We ran PBEsol ΔSCF on r2SCAN+rVV10 geometries on a C atom (bonded to H and 2 C, and to Ga of the surface) of intact adsorbed Pt(MeCp)Me3 on bare (10-10) face of GaN (surface concentration Γ = 1.01 nm⁻²) (remark: its lab check passed, but had no case like this; partly dissociated, with a bond stretched by over 18%; at best metastable, as a reacted form is lower) and found that its BE(C 1s) relative to E_vac of the surface prior to adsorption (single-line experimental calibration) is 289.14 eV.

When a C atom (bonded to 3 H and N; one of 2 alike) of intact adsorbed SiMe3(NMe2) on bare (111) face of Cu2O (surface concentration Γ = 0.81 nm⁻²) is calculated with PBEsol ΔSCF on r2SCAN+rVV10 geometries (remark: its lab check passed, but had no case like this; another termination may be more stable; the surface is metastable, as it has a lower form), the BE(C 1s) relative to E_vac of the surface prior to adsorption (single-line experimental calibration) is 290.89 eV.

When a C atom (bonded to 2 C and N, and to Ta of the surface) of intact adsorbed aniline on bare Ta(110) (coverage 0.81 per nm²) is calculated with r2SCAN ΔSCF on r2SCAN+rVV10 geometries (remark: its lab check passed, but had no case like this), the C 1s binding energy (referenced to the Fermi level, calibrated to one measured line) is 286.09 eV.

We ran r2SCAN ΔSCF on r2SCAN+rVV10 geometries on a C atom (bonded to 3 H and C) of intact adsorbed EtOH on aminated monoclinic HfO2(001) with 3.8 × 10¹⁴ cm⁻² bridging NH2 and 3.8 × 10¹⁴ cm⁻² bridging OH (surface concentration Γ = 0.95 nm⁻²) (remark: its lab check passed, but had no case like this; the surface is metastable, as it has a lower form) and found that its BE(C 1s) relative to E_vac of the surface prior to adsorption (single-line experimental calibration) is 290.47 eV.

We ran r2SCAN ΔSCF on r2SCAN+rVV10 geometries on a C atom (in C6H14N; bonded to H, N and 2 C; one of 2 alike) of the adsorbed product of the step SiH3(NiPr2) → SiH3* + NiPr2* on bare AlN(10-10) (coverage 1.08 per nm²) (remark: its lab check passed, but had no case like this; the product may have lower forms) and found that its BE(C 1s) relative to E_vac of the surface prior to adsorption (single-line experimental calibration) is 290.63 eV.

We ran HSE06 ΔSCF on r2SCAN+rVV10 geometries on a C atom (bonded to 3 H and C) of intact adsorbed EtSH on (0001) face of wurtzite-structure ZnO after hydroxylation, carrying 5.6 OH bridges per nm² (surface concentration Γ = 0.92 nm⁻²) (remark: its lab check passed, but had no case like this; the slab has an unscreened polarization field; the slab's own field lowers the top's lines by roughly 0.2 eV against the substrate's; at best metastable, as a reacted form is lower; a bond of the surface opens) and found that its BE(C 1s) relative to E_vac of the surface prior to adsorption (single-line experimental calibration) is 288.99 eV.

We ran PBEsol ΔSCF on r2SCAN+rVV10 geometries on a C atom (in C3H9Si; bonded to 3 H and Si; one of 3 alike) of reacted SiMe3Cl (split into C3H9Si (on O) and Cl (on La)) on La2O3(0001) (hexagonal, hydroxylated, 10.0 OH/nm²) (surface concentration Γ = 0.83 nm⁻²) (remark: its lab check passed, but had no case like this; one of several forms of this termination; the surface is metastable, as it has a lower form; other products may be lower; a little less sure, as it converged slowly) and found that its BE(C 1s) relative to E_vac of the surface prior to adsorption (single-line experimental calibration) is 287.83 eV.

When a C atom (bonded to H and 2 C) of intact adsorbed Pt(MeCp)Me3 on bare Si(100) in the p(2×2) buckled-dimer reconstruction (surface concentration Γ = 0.85 nm⁻²) is calculated with PBEsol ΔSCF on r2SCAN+rVV10 geometries (remark: its lab check passed, but had no case like this; partly dissociated, with a bond stretched by over 18%; at best metastable, as a reacted form is lower), the BE(C 1s) relative to E_vac of the surface prior to adsorption (single-line experimental calibration) is 289.01 eV.